DFT results

* tetragonal Li3PS2Se2 (P-421m), (100) face, slab thickness = 6.2 Å: DFT-PBE surface energy 0.19 J/m2